DFT results

Crystal; Space group; Theory; Rigidity modulus [GPa]; Young's modulus [GPa]; Poisson's ratio; ρ [g/cm³]; B [GPa]; Universal anisotropy index A^U; expt.
GdZnSbO; P4/nmm; r2SCAN meta-GGA; 30.8; 80.8; 0.31; 7.53; 70.4; 1.5; -
cubic CuIn5S8; F-43m; r2SCAN meta-GGA; 28.8; 76.7; 0.33; 4.81; 76.5; 1.2; Cu0.5In2.5S4 (alloy, spinel, Fd-3m): density 4.85 g/cm³ (X-ray density)
monoclinic TlAcO3; P21/m; r2SCAN meta-GGA; 32.7; 87.4; 0.33; 8.15; 87.1; 0.54; -
β-Li3TiF6; -; r2SCAN+U; 28.9; 73.3; 0.27; 2.92; 52.2; 0.27; -
ErBCO (Ba2ErCu3O7); -; r2SCAN meta-GGA; 65.9; 169; 0.28; 7.25; 121; 0.55; -
orthorhombic Ta3WRu2; Imma; r2SCAN meta-GGA; 113; 297; 0.32; 16; 270; 0.05; -
monoclinic AgFeF5; C2/c; r2SCAN+U; 21.3; 51.7; 0.21; 4.33; 28.4; 15; -
tetragonal ScHfIr6; P4/mmm; r2SCAN meta-GGA; 147; 375; 0.28; 18.8; 282; 0.81; -